Calculated properties

H in an interstitial position in ordered Hf0.5Zr0.5O2 in Pc (polar orthorhombic phase, Hf and Zr in alternate (001) planes, charge 0, spin 1/2, about C1 symmetry, nucleus: Zr with 7 O at 2.10 to 2.29 Å and 1 H at 2.56 Å, with the most spin) was studied in PBEsol on HSE06 geometries (remark: hardly checked against measurements for such a metal; this charge is never the stable one; much of the isotropic part may be the PAW potential's error; the isotropic part is numerically unsure by about 3 MHz; the orbital term is left out, and may be large; the isotropic part lacks core polarization), where its isotropic ⁹¹Zr hyperfine coupling a equals 29.9 MHz.

Within HSE06 hybrid DFT, the F-H pair (F_{O}–H_{i}) in monoclinic zirconia (charge +1, spin 1/2, on the O site with 3 Zr at a mean 2.09 Å, about C1 symmetry, nucleus: Zr with 7 O at 2.05 to 2.25 Å, 3.34 Å from the atom with the most spin) (remark: hardly checked against measurements for such a metal; this charge is never the stable one; much of the isotropic part may be the PAW potential's error; the isotropic part is numerically unsure by about 3 MHz; the orbital term is left out, and may be large; the isotropic part lacks core polarization) is found to have an isotropic ⁹¹Zr hyperfine coupling a of -8.04 MHz.